According to r2SCAN on r2SCAN+rVV10 geometries, a Cl atom (bonded to Ta; one of 5 alike) of intact adsorbed TaCl5 on pristine GaAs(110) (surface coverage 0.74 nm⁻²) has a ground-state q<sub>Bader</sub>(Cl) of -0.51 e.
At the r2SCAN on r2SCAN+rVV10 geometries level, a Cl atom (in Cl3Mo; bonded to Mo, and to Ir of the surface; one of 2 alike) of the adsorbed product of the step MoCl4* → MoCl3* + Cl* (earlier: MoCl5 dissociates at its bond to Cl) on clean Ir(111) surface (surface coverage 0.98 nm⁻²) (remark: the product may have lower forms) shows a ground-state q<sub>Bader</sub>(Cl) of -0.41 e, a Cl Bader charge (core-hole state, incl. hole charge) of 0.02 e, a Bader electrons gained by the adsorbate upon core-hole creation (overestimates the charge transfer) of 0.76 and a CLS_max − CLS_min for Cl 2p3/2 over like atoms (initial state) of 0.15 eV.
At the r2SCAN on r2SCAN+rVV10 geometries level, a Cl atom (bonded to 3 Cu of the surface) of the adsorbed product of the step TaCl5 → TaCl4* + Cl* on bare Cu(111) (coverage 1.14 per nm²) (remark: the product may have lower forms) shows a ground-state q<sub>Bader</sub>(Cl) of -0.53 e, a Cl Bader charge (core-hole state, incl. hole charge) of -0.02 e and a Bader electrons gained by the adsorbate upon core-hole creation (overestimates the charge transfer) of 0.61.
According to r2SCAN on r2SCAN+rVV10 geometries, a Cl atom (bonded to 2 In of the surface) of reacted SiCl4 (split into Cl3Si (on O) and Cl (on In)) on bare bixbyite In2O3(111) (coverage 0.56 per nm²) (remark: other products may be lower) has a ground-state q<sub>Bader</sub>(Cl) of -0.67 e, a Cl Bader charge (core-hole state, incl. hole charge) of 0.03 e and a Bader electrons gained by the adsorbate upon core-hole creation (overestimates the charge transfer) of 0.28.